Calculated properties

LiFeGe$_2$O$_6$ (C2/c) / r2SCAN+U / heat of formation -1.94 eV per atom
Nb$_{54}$C (P4/mmm), no spin / r2SCAN+rVV10 / heat of formation -0.02 eV per atom